r2SCAN+rVV10 run on NiSrAs2 (space group Cmcm, #63) finished: magnetization M = 0.00 μ_B/atom
r2SCAN run on ZnBa3O4 (space group Pnma, #62) finished: magnetization M = 0.00 μ_B/atom
r2SCAN+rVV10 run on Y4TeS2 (space group R-3m, #166) (remark: the magnetic order is undecided) finished: magnetization M = 0.03 μ_B/atom
HSE06 run on BaSi4O9 (space group P321, #150) finished: magnetization M = 0.00 μ_B/atom
r2SCAN run on W2ZrO8 (space group C2/c, #15) finished: magnetization M = 0.00 μ_B/atom
r2SCAN run on V2RhS4 (space group C2/m, #12) finished: magnetization M = 0.00 μ_B/atom
r2SCAN run on L12 AlFe3 finished: magnetization M = 1.80 μ_B/atom [experimental value: AlFe3 (Fm-3m): saturation moment per atom 1.3 μB]
r2SCAN run on Zr2Ca3O7 (space group Cmcm, #63) finished: magnetization M = 0.00 μ_B/atom
r2SCAN run on Bi3O3S (space group R-3) finished: magnetization M = 0.00 μ_B/atom
r2SCAN+D4 run on CdI2-type HfSe2 finished: magnetization M = 0.00 μ_B/atom
r2SCAN run on In3CuZr5 (space group P-62m, #189) finished: magnetization M = 0.00 μ_B/atom
r2SCAN run on Ti2Gd2O5Te2 (space group I4/mmm, #139) (remark: the magnetic order is undecided) finished: magnetization M = 0.00 μ_B/atom
HSE06 run on TiHf2O6 (space group P42/mnm, #136) finished: magnetization M = 0.00 μ_B/atom
r2SCAN run on Ti3S (space group Cmcm, #63) finished: magnetization M = 0.00 μ_B/atom
r2SCANh run on HgAg2GeTe3S (space group Cm, #8) finished: magnetization M = 0.00 μ_B/atom
r2SCAN run on Pd2Au7 (space group P-31m) finished: magnetization M = 0.00 μ_B/atom